Simulation summary

- Co1 Sc1 Sn3 in Cmmm: r2SCAN ρλ product along the least favorable axis 61.0 ×10⁻¹⁶ Ω m²
- Au1 Sn5 Te4 in I4/mmm: r2SCAN+rVV10 interband part of Im ε(ω) at a photon energy of 3 eV 14, interband part of Im ε(ω) at a photon energy of 5 eV 3.7
- Cu2 Ga1 O7 Sr2 Tb1 in Ima2: r2SCAN shifted to the HSE06 gap refractive index at 589 nm for light polarized along a 1.94, refractive index along the b axis at 589 nm 2.38, refractive index n in the crystallographic c direction at λ = 589 nm 2.36
- C₁₂H₁₂N₂O₅ in P1̄: r2SCAN+rVV10 me* (DOS) 5.7 m_0, Nc at room temperature 3.4e+20 cm^-3, energy separation to the next conduction band 0.04 eV, valence-band hole effective mass 11 m_0, DOS effective mass m*_DOS (holes) 9.3 m_0, NV (300 K) 7.1e+20 cm^-3
- Br3 H1 in P1̄: r2SCAN+rVV10 electron effective mass 0.43 m_0
- Fe8 Ga1 Zr3 in P3m1: r2SCAN average volume per atom 14.4 Å^3/atom
- Eu2 O5 Pd1 Ra1 in P4/mbm: r2SCAN shifted to the HSE06 gap index of refraction at 589 nm for light polarized perpendicular to the c-axis 3.20, refractive index n in the crystallographic c direction at λ = 589 nm 3.37
- Pt2 W1 in Cmcm: r2SCAN average volume per atom 15.2 Å^3/atom
- Br6 Np1 Pb1 Tl1 in P3̄1c: r2SCAN+U site-resolved magnetic moment (Np) 3.78 μB
- Pt2NiAl in I4/mmm: r2SCAN ΔEf -0.69 eV/atom
- Cl5 K2 Pu1 in Pnma: r2SCAN+U Bader partial charge averaged over K sites 0.87 e, Bader partial charge averaged over Pu sites 2.08 e, Bader partial charge averaged over Cl sites -0.76 e
- Bi3 Mn1 Se6 in P2₁/m: r2SCAN+rVV10 Bader partial charge averaged over Bi sites 1.12 e, Bader partial charge averaged over Mn sites 1.18 e, Bader partial charge averaged over Se sites -0.76 e
- C₁₃H₉MnNO₅ in Imma: r2SCAN+rVV10 Mn NQCC (absolute value) 19.2 MHz, highest-frequency Mn NQR line 5.68 MHz
- HfZr2Se4 in C2/m: r2SCAN λ at the reflectance dip 520 nm, reflectance at the dip 21 %
- In1 Mg1 P2 Rb1 in C2/m: r2SCAN+rVV10 electron effective mass 0.22 m_0
- Sr2Au9Bi in R-3m: r2SCAN average interband ε₂ between 800 and 2500 nm 39
- Ag1 Ca1 Mg1 Sr1 in F4̄3m: r2SCAN plasma energy ħω_p 5.08 eV, Fermi velocity vF (rms) 5.98 ×10⁵ m/s, ρ0 × λ 12.9 ×10⁻¹⁶ Ω m²
- Ga1 Ir1 Pt1 Zn1 in F4̄3m: r2SCAN unscreened intraband plasma energy 5.75 eV, energy of the lowest plasmon mode 19.79 eV, −Re(ε)/Im(ε) at a wavelength of 633 nm 0.05, fraction of incident sunlight absorbed by an opaque specimen 42 %, luminous transmittance of a 10 nm thick film 29 %, average interband ε₂ between 800 and 2500 nm 24
- NiBi3 in Im-3: r2SCAN+rVV10 Bader partial charge averaged over Ni sites -0.26 e, Bader partial charge averaged over Bi sites 0.09 e
- Cu1 Lu2 Rb1 S1 Se3 in Cmcm: r2SCAN a-axis electron effective mass 0.26 m_0, me* along b 0.98 m_0, effective electron mass in the c direction 1.7 m_0
- Sc3 Si4 Y2 in P2₁/c: r2SCAN σ_abs/V for a small spherical nanoparticle in water at λ = 400–700 nm 16 μm²/μm³, σ_abs/V for a small spherical nanoparticle in water at λ = 700–1350 nm 5.6 μm²/μm³
- Br1 O1 Pu1 in P4/nmm: HSE06 theoretical smallest valence-to-conduction band separation at the same k-point 2.85 eV
- Ga2 Pd1 Tm1 in Cmcm: r2SCAN thulium 5d density of states at the Fermi energy per eV per thulium atom 0.60, palladium 4d density of states at the Fermi energy per eV per palladium atom 0.16, gallium 4s density of states at the Fermi energy per eV per gallium atom 0.027, gallium 4p density of states at the Fermi energy per eV per gallium atom 0.26
- C₁₁H₁₃NO₃S in P1̄: HSE06 theoretical bandgap energy 4.59 eV